DFT results

K2Na12Li intermetallic (space group P42/mnm)
functional: r²SCAN
magnetization M: 0.00 μB per atom

GaSe (space group P-62c)
functional: r2SCAN+rVV10
magnetization M: 0.00 μB per atom

Ba32Y15CuO48F16 (space group Cm)
functional: r²SCAN
magnetization M: 0.00 μB per atom

Sc5Zr7Ni8Cu4Sn12 (space group Pm)
functional: r²SCAN
magnetization M: 0.00 μB per atom

magnesium telluride MgTe (space group Pa-3)
functional: r2SCAN+rVV10
magnetization M: 0.00 μB per atom

AgCO2 (space group P21/c)
functional: r2SCAN+rVV10
magnetization M: 0.00 μB per atom

nickel hafnium oxide NiHf7O16 (space group C2/c)
functional: r²SCAN
magnetization M: 0.00 μB per atom

Li2Pt8Cu5 intermetallic (space group P2/m)
functional: r²SCAN
magnetization M: 0.00 μB per atom